r²SCAN+rVV10 gives the (010) face of B32PN31 (Imm2, no. 44) a γ_surf of 0.04 J/m2.

r²SCAN gives LiRu2B2 (P4/mbm, no. 127) a ΔHf of -0.36 eV per atom.

r²SCAN predicts that Pr2Ni2Au (Cmmm, no. 65) has a shear modulus μ of 25 GPa and a Young modulus of 69 GPa.

r²SCAN gives the (311) face of Zr4Pt2C (Fd-3m, no. 227) a γ_surf of 2.19 J/m2.

r²SCAN predicts that Bi14MoO24 (P1, no. 1) has a high-frequency relative permittivity of 5.18, a lowest Γ-point optical vibrational wavenumber of 23 cm⁻¹ and a highest zone-centre phonon wavenumber with the longitudinal-optical (LO) correction of 899 cm⁻¹.

r²SCAN+rVV10 gives the (001) face of ordered Sc2Te2.5Se0.5 (C2/m, no. 12) a work function of 5.44 eV.

HSEsol predicts that Al15C8SbS8 (C2, no. 5) has a magnetic moment per atom of 0.00 Bohr magnetons per atom.

the study of doping limits (r²SCAN, against HSE06's band edges) predicts that ZnSiAsP (I2_12_12_1, no. 24) has an n-type doping limit below the conduction band minimum of 0.15 eV, an EF − EV at the p-type doping limit of -0.20 eV and a minimum of the electron and hole doping limits of -0.20 eV.

r²SCAN predicts that BaY2S4 (Pnma, no. 62) has a magnetic moment per atom of 0.00 Bohr magnetons per atom.

r²SCAN predicts that Sc2AsS (P6_3/mmc, no. 194) has a density of 4.24 g cm⁻³, an energy above the lowest-energy combination of other phases of 37 meV atom⁻¹, a cohesive energy per atom of 5.31 eV per atom and a Fermi-level density of states of 0.55 per eV per atom.

the Wannier-Mott model (on r²SCAN's masses and permittivity) gives MgCd2S3 (Cmc21) (remark: by the Wannier-Mott model) a theoretical excitonic binding energy entering the optical bandgap of 0.09 eV.

GGA-PBEsol gives the (211) surface of CaPt4Ga2 (P42/mnm) a work function of 4.49 eV.

r²SCAN predicts that NaPd2Ag (I4/mmm, no. 139) has a ΔHf of -0.06 eV per atom.

r²SCAN predicts that Ga7Al24WN32 (P1) has a density of 4.27 g cm⁻³, an energy above the lowest-energy combination of other phases of 71 meV atom⁻¹ and a cohesive energy per atom of 5.49 eV per atom.

r²SCAN predicts that InGaTe (I4_1md, no. 109) has a density of 5.25 g cm⁻³, an energy above the lowest-energy combination of other phases of 94 meV atom⁻¹, a cohesive energy per atom of 2.73 eV per atom and a Fermi-level density of states of 0.05 per eV per atom.

r²SCAN gives Na3Ba7Ir2 (Cmmm, no. 65) a ΔHf of -0.16 eV per atom.

HSE06+D3 gives LaSc15In16S48 (P1, no. 1) a magnetic moment per atom of 0.00 Bohr magnetons per atom.

r²SCAN gives the (100) face of La3Ru2Sn3 (C2/m, no. 12) (remark: on the LaSn side of (100), next to La and Sn, at a higher saddle than the lowest, with the bond at 1.28 Å) a DFT-r2SCAN transition-state energy for bond cleavage in N2 of 0.901 eV.

BEEF-vdW, on RPBE's structures gives the (010) face of Ti3CN2 (Immm, no. 71) a ΔE_ads of H* (DFT, BEEF-vdW) of 0.22 eV.

r²SCAN gives perovskite DyRhO3 a ΔHf of -2.47 eV per atom.

r²SCAN gives the (0001) surface of Ca3Pd7B2 (R-3m) a γ_surf of 1.20 J/m2.

r²SCAN+rVV10 predicts that RbInSb (P-3m1, no. 164) has a magnetic moment per atom of 0.00 Bohr magnetons per atom.

RPBE gives the (100) face of Co3AgN (Pm-3m, no. 221) an energy of hydrogen adsorption with the revised Perdew–Burke–Ernzerhof (RPBE) functional of -0.25 eV, an energy of nitrogen adsorption with the revised Perdew–Burke–Ernzerhof (RPBE) functional of -0.19 eV and a RPBE adsorption energy difference E_ads(H) − E_ads(N) of -0.056 eV.

r²SCAN gives interstitial He in Sc3TiN4 (Cmmm) a single-atom helium binding energy in the host of -3.61 eV, a lattice volume expansion due to a single helium interstitial of 5.1 Å³ and a change in the cell's net magnetic moment due to a single helium interstitial of 0.00 Bohr magnetons.